First-principles data

hafnium-alloyed rutile TiO2 containing 1 Hf in place of Ti per 8 formula units, (110) thin film at an equibiaxial strain of -2%, C2/m phase, axes of the rutile prototype with a ≤ b by PBEsol on r2SCAN+rVV10 geometries (remark: this method missed its lab check; for one orientation of the dopants) -> clamped-ion permittivity ε∞,a 6.81, relative permittivity at optical frequencies for E ∥ b 6.81, c-axis electronic dielectric constant 8.04
H atom elimination from InH2(NH2) upon gas-phase electron capture to leave the InH(NH2)⁻ anion by r2SCAN-D4//ωB97X-D3(BJ) (remark: not checked against measurements; a structure keeps a stray imaginary mode) -> reaction threshold energy from thermochemistry at 0 K 1.49 eV
reaction Sc(N(CH3)2)3* → Sc(CH3NCH2)(N(CH3)2)2* + H* on Al/Sc-terminated Al3Sc(111) by rev-vdW-DF2 -> C-H bond length in the transition state (breaking bond) 1.75 Å, TS imaginary mode frequency with a frozen slab (absolute value) 777 cm^-1, q_Bader(ads) at the TS -0.84 e, ΔE_ZPE‡ for the forward reaction -0.19 eV
bcc molybdenum (110) junction containing 7.1 silicon atoms per square nanometre at the interface, written bottom/top, parallel close-packed rows by DFT-r2SCAN (remark: an idealized interface; a lower structure may exist) -> Bader charge of interlayer Si, averaged over atoms -0.53 e, minimum Si-Mo distance 2.64 Å
process SeO3(g) + e⁻ → SeO2(g) + O⁺(g) + 2e⁻ by ωB97M-V//ωB97X-D3(BJ) (remark: not checked against measurements) -> reaction threshold energy from thermochemistry at 0 K 15.72 eV
hexagonal MoP (space group P-6m2), freestanding 1.11-nm-thick (0001)-oriented thin film, 7 atomic planes, Mo termination on each side, ordered N adsorption on the top surface at 5.5 atoms nm⁻², [1-100] transport at 300 K by RPBE on rescaled r2SCAN geometries (remark: not checked against measurements) -> G_ball/W (ΔEF = -0.2 eV) 7.78 G₀/nm, G_ball/W (ΔEF = -0.1 eV) 7.85 G₀/nm, G_ball/W (ΔEF = +0.1 eV) 6.92 G₀/nm, G_ball/W (ΔEF = +0.2 eV) 6.02 G₀/nm
gas-phase reaction [La(NEtMe)3]2 → 2 La(NEtMe)3 by a collision-limit estimate on ωB97M(2)//PBE0-D3(BJ) (remark: not checked against measurements) -> log₁₀ of the upper-bound high-pressure-limit rate coefficient in s⁻¹ at 200 °C -3.4, log₁₀ of the upper-bound high-pressure-limit rate coefficient in s⁻¹ at 300 °C 0.8, log₁₀ of the upper-bound high-pressure-limit rate coefficient in s⁻¹ at 400 °C 3.8
the reaction C2H5* → CH3* + CH2* on Si-terminated TiSi(210) (axes b < c < a) by r2SCAN+rVV10//rev-vdW-DF2 (remark: the same calculation in rev-vdW-DF2 missed its lab check) -> forward activation barrier from the adsorbed reactant 1.51 eV
Si:Hf0.5Zr0.5O2 in the antipolar Pbca phase, 6.25 cation% Si, epitaxial constraint: polar phase (001), biaxial strain 0%, orientation of lowest energy for this phase, 1 SQS, Hf15Zr15Si2O64 by DFT-PBEsol (remark: not checked against measurements) -> shortest edge length of the pseudo-cubic unit cell 5.018 Å, intermediate pseudocubic lattice parameter 5.037 Å, long-axis lattice parameter of the pseudocubic cell 5.283 Å
gaseous HfCpMe, name: (cyclopentadienyl)(methyl)hafnium by ωB97M-V//ωB97X-D3(BJ) (remark: spin-contaminated) -> ground-state spin multiplicity (2S + 1) 1
gas-phase reaction NH2CH2CH2NH2 → CH2CHNH2 + NH3 by transition-state theory on ωB97M(2)//PBE0-D3(BJ) with Lindemann falloff (remark: the same calculation in ωB97M-V missed its lab check on main-group rates) -> log₁₀ of the unimolecular rate constant k_uni (s⁻¹) at 300 °C in 100 Pa of N2 -14.3
a shorted capacitor of tetragonal (P4mm) PbTiO3 (001) between Pt(001) electrodes, 17 cation planes thick, ending in TiO2, fcc Pt strained to fit the film, abrupt single-domain model, with Sn in place of all the outermost cations at its top interface, at the bottom electrode by LDA on r2SCAN+rVV10 geometries (remark: the same calculation in r2SCAN+rVV10 missed its lab check; carriers spilled into the film in r2SCAN+rVV10, so barriers and fields reflect a pinned band edge, not the interface; includes any change in the interface's bonding) -> change in electron Schottky barrier height on polarization reversal (P away from minus toward the electrode) 0.65 eV